Calculated properties

Crystal  Symmetry  Case  Functional  Mean density of states in a window of roughly ±0.4 eV centred on EF [states/eV per atom]
Nb5B2As  Fmmm  neutral point defect v(B), 32-atom cell  DFT-HSE06  0.295
Pb2CuO3  Immm  -  DFT-r2SCAN  0.156